DFT results

We ran DD-PBE0 on HSE06 geometries on the Pt_Ga defect in monoclinic InGaZnO4 (P2/m) (Ga and Zn ordered in rows, charge 0, spin 1/2, about Cs symmetry, nucleus: O with 2 Ga at 1.88 to 2.15 Å and 2 Zn at 1.99 Å, 3.61 Å from the atom with the most spin) (remark: the sign means little, as η is near 1) and found that its quadrupole coupling eQVzz/h of ¹⁷O is -2.54 MHz.

When Fe on Al's site in wurtzite AlN (P63mc) (in its lowest form at each charge) is calculated with DFT (r2SCAN) (remark: not checked against measurements), the relaxation volume (charge +1, Fermi level at the valence band top) is 1.2 Å³, the relaxation volume (charge +1, Fermi level at the conduction band bottom) is 8.0 Å³, the slope of the formation energy with tensile biaxial strain in the (001) plane (charge +1, Fermi level at the valence band top) is 4 meV/% and the slope of the formation energy with tensile strain under uniaxial stress along [100] (charge +1, Fermi level at the valence band top) is 1 meV/%.

We ran LDA on r2SCAN+rVV10 geometries on a free-standing HfO2 slab (parent phase: monoclinic P21/c, orientation: (-101), cation layers: 8) (double-sided HF adsorption, 1 per side per 35 Å² cell) (remark: not checked against measurements) and found that its surface energy (mean of both faces, relative to the crystal and free HF at 0 K) is 0.5 J/m2, its energy relative to the bulk monoclinic (P21/c) phase and free HF at 0 K is 138.4 meV per cation and its energy change from the bare film (per HF taken up, negative if favorable) is -2.603 eV.

When the reaction Si-C + HBr → Si-Br + H-C of one molecule with one Si-C bond in hydrogenated amorphous silicon carbonitride (SiCN:H) with 39% H (modelled as Si36N22C28H54) (at one 1.92 Å bond picked for a low transition state, with the attacked Si bonded to 2 N and 2 C, and the leaving C to 1 H and 3 Si at angles of 93°, 102° and 146° to the bond) is calculated with r2SCAN+rVV10 (remark: barely checked against measurements; the glass is a bond-switching model; probably about 0.2 eV too low, to judge by coupled cluster on molecules; the highest of 2 saddles), the transition-state energy (relative to the free gas and the empty glass) is -0.20 eV and the activation barrier (from the molecule's lowest state beside the bond) is 0.32 eV.

We ran DFT (r2SCAN) on an In atom (neighbours O at 2.08, 2.13, 2.13, 2.18, 2.25 and 2.49 Å; nearest metal Zn at 3.09 Å; 5.25 Å from the defect) at an O vacancy (charge +1; the missing O was bonded to 1 In and 2 Zn; nearest metals Zn at 1.8 Å, In at 2.1 Å, Zn at 2.5 Å, In at 3.5 Å and In at 3.5 Å) in amorphous In-Zn oxide (In:Zn = 2:1) (remark: a learned potential made the glass; this form is never the stable one in HSE06) and found that its net s spin on the atom (in its PAW sphere) is 0.001 electrons, its net p spin on the atom (in its PAW sphere) is 0.001 electrons and its net d spin on the atom (in its PAW sphere) is 0.000 electrons.

When the reaction C2H5* → C2H4 + H* at a full inhibitor layer of iodoethane (bound by EtI → C2H5* + I*; 2.7 per nm²) on clean Cu(111) surface (slab cell with a surface area of 1.48 nm²) is calculated with rev-vdW-DF2//r2SCAN+rVV10 (remark: r2SCAN+rVV10 missed its lab check on layers' densities and losses), the activation barrier is 0.77 eV, the reaction energy (to the adsorbed products) is 0.41 eV, the reaction energy (to the separated products) is 0.73 eV and the desorption energy of the gaseous product is 0.32 eV.

When one impact of a neutral 6.8 eV Xe atom on clean Pt(111) surface (incidence angle 30° from the surface normal, impact parameters 1.91 and 0.58 Å to two top-layer Pt atoms, slab at 0 K, depth measured from the topmost host atom, positive inward) is calculated with r2SCAN molecular dynamics (remark: one trajectory, not a mean), the kinetic energy of the slab (at 161.7 fs) is 1.98 eV, the kinetic energy of the slab (at 197.7 fs) is 1.99 eV, the kinetic energy of the slab (at 233.7 fs) is 1.35 eV, the kinetic energy of the slab (at 269.7 fs) is 1.42 eV, the kinetic energy of the slab (at 305.7 fs) is 1.75 eV and the kinetic energy of the slab (at 347.7 fs) is 2.27 eV.

We ran PBEsol on r2SCAN geometries on the GSFE-curve midpoint (u/b = 0.5, b = 1/6[11-2]) on (111) in random fcc Cu0.5Au0.5 (no segregation) (remark: not checked against measurements) and found that its generalized stacking fault energy is 125 mJ/m².

When an O vacancy in amorphous In-Ga oxide (In:Ga = 1:5) (mean over 10 sites with 1 In + 2 Ga around the O site) is calculated with hybrid DFT (HSE06) (remark: a learned potential made the glass; not checked against measurements), the lowest single-hop barrier (charge +2, the vacancy moves) is 0.58 eV.

We ran ωB97M-V//ωB97X-D3(BJ) on the ligand redistribution WO2Cl2(g) + Zn(C2H5)2(g) → WO2(C2H5)Cl(g) + Zn(C2H5)Cl(g) and found that its Eckart tunneling factor at the highest transition state (100 °C) is 1, its Eckart tunneling factor at the highest transition state (200 °C) is 1, its Eckart tunneling factor at the highest transition state (300 °C) is 1 and its Eckart tunneling factor at the highest transition state (400 °C) is 1.

When coherently strained V on Ta(100) (3 monolayers) is calculated with r2SCAN+rVV10, the work function is 3.73 eV, the shortest distance from the first layer to substrate Ta is 2.76 Å, the Bader charge per atom of the first layer is 0.29 e, the magnitude of the top layer's Hirshfeld spin moment per atom is 2.21 μB and the top layer's d-band centre relative to the Fermi level is 0.97 eV.

When interstitial C at the asymmetric 53° grain boundary (12 -10 -2 3)/(-4 -6 10 13) in hcp Ru (MLFF-screened site, rank 2 out of 123 counting from the most stable, areal solute concentration 0.77 atoms/nm²) is calculated with DFT (r2SCAN) (remark: not checked against measurements), the segregation energy from its most stable site in bulk Ru (negative if bound) is -1.44 eV.

We ran r2SCAN ΔSCF on r2SCAN+rVV10 geometries on a surface Co atom (bonded to 7 Si, and to Cl of the adsorbate; 0.5 Å below the adsorbate-free surface's top heavy atom; one of 2 alike) beside reacted Cl2 (split into 2 × Cl (on Co and Si)) on pristine CoSi2(111) terminated by a complete Si–Co–Si triple layer (surface concentration Γ = 0.91 nm⁻²) (remark: its lab check passed, but had no case like this; its calibration, in a metal, may not carry over; other products may be lower) and found that its core-level Co 2p3/2 binding energy (from the Fermi level, calibrated to one measured line) is 778.23 eV.

We ran HSE06 (partly with r2SCAN force constants) + T-matrix and Boltzmann transport on the Ag_C defect in 4H-SiC (4H phase, 1×10²⁰ cm⁻³ defects on C h sites, charge state +3, without free-carrier scattering, orientationally averaged) (remark: the same calculation in r2SCAN missed its lab check on dopants that give free carriers; the defect's scattering is probably a little low; from a small supercell, whose images affect the defect strongly) and found that its lattice thermal conductivity at 300 K (with only the defect's force-constant change) is 171 W/(m K).

When one Re atom on free-standing monolayer h-BN with a single N vacancy (where it lands from above) is calculated with r2SCAN+rVV10 (remark: this method missed its lab check), the height above the sheet's mid-plane is 1.63 Å.

When the gas-phase ion-pair formation e⁻ + RhH(PF3)4 → Rh(PF3)4⁺ + H⁻ + e⁻ is calculated with ωB97M-V//ωB97X-D3(BJ) (remark: not checked against measurements), the thermochemical threshold energy at 0 K is 9.31 eV.